Computed values

0.5 ML O(3-fold hollow)/Mo(110)-(2×1), C atom (in C3H7Cl2Si; bonded to 3 H and C) of reacted Si(nPr)Cl3 (split into C3H7Cl2Si (on O) and Cl (on Mo)), adsorption density 0.89 nm⁻² | RPBE ΔSCF on r2SCAN+rVV10 geometries (remark: not checked against measurements; other products may be lower) | core-level C 1s binding-energy shift (relative to C bonded to 3 H and C in gaseous Si(nPr)Cl3, after adding the adsorbate-free surface's work function): -1.23 eV
hydroxylated α-cristobalite SiO2(101) (single silanols, 4.9 OH/nm²), C atom (in C12H14Hf; bonded to H, 2 C and Hf; one of 8 alike) of the adsorbed product of the step O-Hf(MeCp)2(OMe)* + H → O-Hf(MeCp)2* + MeOH (earlier: Hf(MeCp)2Me(OMe) binds at O-H and loses Me as CH4), adsorption density 0.61 nm⁻² | HSE06 ΔSCF on r2SCAN+rVV10 geometries (remark: not checked against measurements; the product may have lower forms) | core-level C 1s binding-energy shift (relative to C bonded to H, 2 C and Hf in gaseous Hf(MeCp)2Me(OMe), 1.42, 1.42 and 2.50 Å from its heavy neighbours): -0.13 eV
Ru(0001)-(2×2) with 0.25 ML of O in hcp sites, C atom (in C2H5; bonded to 2 H and C, and to Ru of the surface) of reacted GaEt3 (split into C4H10Ga (on Ru) and C2H5 (on Ru)), adsorption density 0.99 nm⁻² | RPBE ΔSCF on r2SCAN+rVV10 geometries (remark: not checked against measurements; other products may be lower) | core-level C 1s binding-energy shift (relative to C bonded to 2 H, C and Ga in gaseous GaEt3, after adding the adsorbate-free surface's work function): -1.60 eV
dimerized Si(100) (2×1) fully covered by OH/H pairs, one per dimer, with the OH groups in line along one side of the row, C atom (in C6H19N3Sn; bonded to 3 H and N; one of 6 alike) of reacted Sn(NMe2)4 (split into C6H19N3Sn (with H from the slab, on Si) and C2H6N (on Si)), adsorption density 0.85 nm⁻² | r2SCAN ΔSCF on r2SCAN+rVV10 geometries (remark: not checked against measurements; other products may be lower) | core-level C 1s binding-energy shift (relative to C bonded to 3 H and N in gaseous Sn(NMe2)4): -0.44 eV | initial-state part of the C 1s shift (relative to C bonded to 3 H and N in gaseous Sn(NMe2)4): 0.96 eV | final-state (screening) part of the C 1s shift (relative to C bonded to 3 H and N in gaseous Sn(NMe2)4): -1.40 eV
aminated m-HfO2(001) with 3.8 bridging NH2/nm² and 3.8 bridging OH/nm², C atom (in C5H7O2; bonded to O and 2 C; one of 2 alike) of reacted acetylacetone (enol) (split into C5H7O2 (on Hf) and H (on N)), adsorption density 0.95 nm⁻² | PBEsol ΔSCF on r2SCAN+rVV10 geometries (remark: not checked against measurements; the surface is metastable, as it has a lower form; other products may be lower; less sure, as electrons probably drifted into a level that the hole pulls down) | core-level C 1s binding-energy shift (relative to C bonded to O and 2 C in gaseous Hacac, 1.25, 1.43 and 1.50 Å from its heavy neighbours): -1.09 eV
bare alpha-Al2O3 (0001), C atom (in C2H7OSi; bonded to 3 H and Si; one of 2 alike) of reacted SiMe3(OH) (split into C2H7OSi (on Al and O) and CH3 (on Al)), adsorption density 0.73 nm⁻² | PBEsol ΔSCF on r2SCAN+rVV10 geometries (remark: not checked against measurements; other products may be lower) | core-level C 1s binding-energy shift (relative to C bonded to 3 H and Si in gaseous SiMe3(OH)): -0.34 eV
Ir(111)-(2×2) with 0.25 ML of O in fcc sites, C atom (bonded to O and 2 C) of intact adsorbed acetone, adsorption density 0.98 nm⁻² | PBEsol ΔSCF on r2SCAN+rVV10 geometries (remark: not checked against measurements) | core-level C 1s binding-energy shift (relative to C bonded to O and 2 C in gaseous acetone, after adding the adsorbate-free surface's work function): -1.96 eV
bare NiSi(010), in the setting Pnma, whose b is the shortest axis, C atom (in CH3; bonded to 3 H, and to Si of the surface; 1.5 Å above the adsorbate-free surface's top heavy atom) of reacted GaMe3 (split into CH3Ga (on Ni and Si) and 2 × CH3 (on Si)), coverage 0.89 per nm² | RPBE ΔSCF on r2SCAN+rVV10 geometries (remark: not checked against measurements; the thin slab distorts; the surface is metastable, as it has a lower form; other products may be lower) | core-level C 1s binding-energy shift (relative to C bonded to 3 H and Ga in gaseous GaMe3, after adding the adsorbate-free surface's work function): -1.28 eV